With r2SCAN, we obtain for Zr3Ti3Sn2Ga (space group P-62m) a calculated density of 6.639 g/cm^3, an average nearest-neighbor distance ⟨d_NN⟩ of 2.765 Å, a cell length a of 7.376 Å, a length of lattice vector c of 3.846 Å and an average of the 9 shortest interatomic distances from the Ga site of 2.699 Å.